First-principles data

With HISS, we obtain for a S_{O} center in baddeleyite (ZrO2) (on the O site with 3 Zr neighbours at a mean 2.09 Å, net spin 1 μB at charge +1 and 0 μB at charge 0) (remark: it has rearranged away from the named sites; one charge is never the lowest (negative U); such values missed their lab check) a ΔE_rel at q = +1, initial geometry q = 0 of 1.13 eV, a Huang-Rhys parameter for charge state +1, from the relaxed geometry of charge state 0 of 29, an energy of the effective phonon mode at charge +1, 1D configuration coordinate for the +1/0 transition of 33 meV, a ΔE_rel at q = 0, initial geometry q = +1 of 1.57 eV, a Huang-Rhys parameter for charge state 0, from the relaxed geometry of charge state +1 of 38 and an energy of the effective phonon mode at charge 0, 1D configuration coordinate for the +1/0 transition of 38 meV.